Computed values

According to DFT (r2SCAN), a (0 1 3)-oriented Mg3Zn3Ga8 surface [Immm] (remark: perhaps lowered by a distortion) has an E_surf of 0.69 J m⁻².

According to DFT (r2SCAN), Sr8MgMn3Ge8O4S24 [I-4] has a ΔH_f of -1.49 eV atom⁻¹.

At the DFT (r2SCAN) level, ZrGe2O6 [C2/c] shows a mean atomic volume of 14.3 Å³ per atom.

At the DFT (r2SCAN) level, a (1 0 0)-oriented ZrAu3 surface [Pmmn] shows an E_surf of 1.37 J m⁻².